First-principles data

formula & system & method & remark & nuclear quadrupole coupling constant C_Q of ¹⁷O [MHz] \\
\hline
low-density amorphous InGaZnO₄ (4.75 g/cm³) & O atom (bonded to 1 In, 1 Ga and 1 Zn; to 2 In, 1 Ga and 1 Zn without the defect; 3.28 Å from the defect) at an O vacancy holding one H (charge -1; as H on metal; the missing O was bonded to 3 In; nearest metals In at 2.0 Å, In at 2.6 Å, In at 2.9 Å, Zn at 3.1 Å and In at 3.6 Å) & HSE06 on r2SCAN geometries & such values missed their lab check; a learned potential made the glass; metals trap two of the electrons, and in HSE06 such forms are almost never as stable as charge +1; the sign means little, as η is near 1 & -3.54 \\